Calculated properties

- Al(N(CH3)3)* → Al* + N(CH3)3* on the Ru(0001) surface: harmonic transition-state theory on optB88-vdW//rev-vdW-DF2 (remark: the same calculation in rev-vdW-DF2 missed its lab check on barriers) log10 of the forward rate coefficient in s⁻¹ at 200 °C 2.4, log10 of the forward rate coefficient in s⁻¹ at 300 °C 4.3, log10 of the forward rate coefficient in s⁻¹ at 400 °C 5.7, log10 of the reverse rate constant in s⁻¹ at 300 °C, per site at unit coverages 7.2
- reaction MoCp2* + O* → Mo(Cp)* + cyclo[CH(O)CHCHCHCH]* on Mo(110): harmonic transition-state theory on rev-vdW-DF2 (remark: this method missed its lab check on barriers; only an estimate, as no saddle converged) 200 °C forward rate constant per site at unit coverages, log10(k/s⁻¹) -9.2, 300 °C forward rate constant per site at unit coverages, log10(k/s⁻¹) -5.3, 400 °C forward rate constant per site at unit coverages, log10(k/s⁻¹) -2.5, log10 of the reverse rate constant in s⁻¹ at 300 °C, per site at unit coverages 9.0